DFT results

At the hybrid DFT (HSE06) level, interstitial oxygen in amorphous indium gallium zinc oxide (In:Ga:Zn = 3:1:1) (site-averaged) (remark: a learned potential made the glass; not checked against measurements, and a related check on crystals missed; the RPA puts such levels lower in energy) shows a (0/2−) level's depth below the conduction band minimum of 0.61 eV.

At the hybrid DFT (HSE06) level, self-trapped holes (a peroxide at charge +2) in amorphous In-Zn oxide (In:Zn = 2:1) (on atoms within a few Å of an O site at the top of the valence band, originally bonded to Zn at 1.91 Å, Zn at 2.13 Å, In at 2.14 Å, In at 2.18 Å) (remark: a learned potential made the glass; not checked against measurements, and a related check on crystals missed; a single hole may be bound too weakly; one site in one model) shows a (+/0) level's depth below the conduction band minimum of 1.37 eV and a (+/0) level relative to the valence band maximum of 0.52 eV.

At the DD-PBE0 level, interstitial oxygen in amorphous indium gallium zinc oxide (In:Ga:Zn = 2:1:2) (site whose relaxed q = 0 state is a peroxy group, bonds in Å: first O to Zn 2.00 and In 2.14, second O to Zn 1.93 and In 2.27) (remark: a learned potential made the glass; not checked against measurements, and a related check on crystals missed; a single hole may be bound too weakly; one site in one model) shows a (0/−) level's depth below the conduction band minimum of 0.28 eV, a (−/2−) level's depth below the conduction band minimum of 1.15 eV, a (0/−) level relative to the valence band maximum of 2.87 eV and a (−/2−) level relative to the valence band maximum of 2.00 eV.

At the HSE06 (relaxed in HSE06) level, F on O's site in amorphous In-Ga-Zn oxide (In:Ga:Zn = 4:2:3) (at an O site originally bonded to Ga at 1.85 Å, In at 2.09 Å, In at 2.14 Å) (remark: a learned potential made the glass; not checked against measurements; one site in one model) shows a (+/−) level's depth below the conduction band minimum of -0.64 eV.

At the HISS level, O_i in a-In-Ga-O (In:Ga = 1:1) (site forming a peroxide in charge state 0, one O bonded to Ga (1.90 Å) and two In (2.18 and 2.53 Å), the other to two In (2.13 and 2.43 Å)) (remark: a learned potential made the glass; not checked against measurements, and a related check on crystals missed; a single hole may be bound too weakly; one site in one model) shows a (0/−) level's depth below the conduction band minimum of 1.09 eV, a (−/2−) level's depth below the conduction band minimum of 1.52 eV, a (0/−) level relative to the valence band maximum of 2.48 eV and a (−/2−) level relative to the valence band maximum of 2.04 eV.

At the HISS level, V_O in a-In-Ga-O (In:Ga = 1:5) (model 8 (180 atoms/cell)) (remark: a learned potential made the glass; not checked against measurements) shows a thermodynamic (+2/0) level measured downwards from the conduction band minimum, with the site optimized separately for each charge state of 0.15 eV.

At the DFT (r2SCAN) level, nitrogen substituting for oxygen in amorphous InGaZnO₄ with a low density of 5.24 g/cm³ (at an O position whose bonds measured 1.82 and 1.89 Å to Ga and 2.03 Å to Zn before the defect was introduced) (remark: a learned potential made the glass; not checked against measurements, and a related check on crystals missed; the RPA puts such levels lower in energy; one site in one model) shows a (+/−) level's depth below the conduction band minimum of 0.93 eV.

At the hybrid DFT (HSE06) level, F-doped amorphous In-Ga-O (one F_O, In:Ga = 1:2) (at an O site with original bond lengths of 1.90, 1.90 and 1.97 Å (Ga–O) and 2.54 Å (In–O)) (remark: a learned potential made the glass; not checked against measurements; one site in one model; includes a lasting rearrangement of the glass) shows a (+/−) level's depth below the conduction band minimum of -0.98 eV.